{"formula": "trigonal InSb4Te7", "sg": "P-3m1, No. 164", "case": "neutral interstitial boron atom, cell size N_atoms = 36", "xc": "r2SCAN+D3(BJ)", "largest displacement of a host atom [angstrom]": 0.300}
{"formula": "trigonal potassium lead tin arsenide K2PbSnAs2", "sg": "P3m1, No. 156", "case": "(11-20) slab, 8.4-Å-thick slab", "xc": "PET-MAD-S 1.6+D3(BJ) (machine-learned potential)", "E_surf [J/m2]": 0.5}
{"formula": "monoclinic barium strontium cobalt oxide BaSrCo4O6", "sg": "C2/m, No. 12", "xc": "hybrid DFT (HSE06)", "magnetic moment per atom [Bohr magnetons per atom]": 0.3}
{"formula": "orthorhombic scandium selenide Sc2Se", "sg": "Pnma, No. 62", "case": "(100) slab, 14.4-Å-thick slab", "xc": "DFT (r2SCAN)", "electron work function [eV]": 3.5}
{"formula": "orthorhombic GeO2", "sg": "Ima2, No. 46", "case": "tin-on-germanium substitution, 8.33% Sn doping", "measured": "undoped GeO2 (amorphous): optical gap = 5.63 eV", "xc": "HISS", "calculated max. energy gap near EF [eV]": 6.654, "calculated electronic gap between occupied and empty levels [eV]": 6.654}
{"formula": "rhombohedral intermetallic Mg3AuZn8", "sg": "R3m, No. 160", "case": "gallium-on-zinc substitution (site 2 of 4), 12.5% Ga doping", "xc": "DFT (LDA)", "mean density of states in a window of roughly ±0.4 eV centred on EF [states/eV per atom]": 0.253}
{"formula": "Sc6GeS5", "sg": "C2/m", "case": "P substituting for S (site 3 of 3), 1 in 20", "xc": "DFT (LDA)", "remark": "doubtful: it includes the strain energy of another functional's geometry", "substitution energy [eV]": 1.0}
{"formula": "monoclinic intermetallic Pd5Au2Zn2", "sg": "C2/m, No. 12", "case": "(010) slab, 6.0-Å-thick slab", "xc": "SG4", "mean density of states in a window of roughly ±0.2 eV centred on EF [states/eV per atom]": 0.627}
{"formula": "triclinic lithium copper oxide Li5CuO4", "sg": "P-1, No. 2", "case": "(100) slab, 9.9-Å-thick slab", "xc": "hybrid DFT (HSE06)", "electron affinity [eV]": 2.6}
{"formula": "Fe4RhPt", "sg": "F-43m", "case": "neutral Rh-on-Pt antisite, 24-atom cell, from the pure elements", "xc": "mBEEF", "defect formation enthalpy ΔHf [eV]": 0.7}
{"formula": "RbNa2TaSe4", "sg": "I-42m", "case": "Br substituting for Se, 1 in 16", "xc": "PET-OMat-S+D3(BJ) (machine-learned potential)", "substitution energy [eV]": -0.4}
{"formula": "tetragonal beryllium cadmium sulfide BeCd3S4", "sg": "I-42m, No. 121", "case": "(100) slab, 8.4-Å-thick slab", "xc": "DFT (LDA)", "remark": "doubtful: it includes the strain energy of another functional's geometry", "E_surf [J/m2]": 1.4}